Simulation summary

[DFT-PBE] Ba2ZrTiO6 (Pmm2): volume = 14 Å³/atom